First-principles data

We ran r²SCAN+rVV10 on YKSe2 [R-3m] and found that its shear elastic modulus is 27 GPa and its Young's modulus is 68 GPa.

When the Ac3AsS3(13-41) surface [R3c] is calculated with r²SCAN, the surface energy σ is 0.86 J/m^2.

We ran HSE06 on K3Yb(OH)6 [C2/c] and found that its calculated lowest direct bandgap is 5.36 eV.

We ran r²SCAN on Ca4Cd3ZnHf8O24 [Pmc21] and found that its calculated bandgap is 3.95 eV.

When InLaTe [P4/nmm] is calculated with r²SCAN+rVV10, the ΔH_f is -1.17 eV/atom.

We ran r²SCAN on Re4YSi2 [P4_2/mnm] (spin-unpolarized) and found that its ΔH_f is -0.52 eV/atom.

We ran r²SCAN+U on K2BaV2P4O16 [C2/m] and found that its D_calc is 3.32 g/cm³ and its decomposition energy ΔE_d (compound minus competing phases) is 17 meV per atom.

We ran r²SCAN on CdAs4 [P2_1/c] and found that its shear elastic modulus is 21 GPa and its Young's modulus is 55 GPa.